crystal & system & method & remark & log10 kf(200 °C) in s⁻¹ & log10 kf(300 °C) in s⁻¹ & log10 kf(400 °C) in s⁻¹ & log10 of the backward rate constant in site⁻¹ s⁻¹ at 300 °C and unit coverages \\
\hline
reaction SiHC(CH3)(NCH3)2* → Me-amd* + SiH* on Ni(111) & Me-amd: N,N'-dimethylacetamidinate & harmonic transition-state theory on rev-vdW-DF2 & this method missed its lab check on barriers & 12.8 & 12.8 & 12.8 & -1.2 \\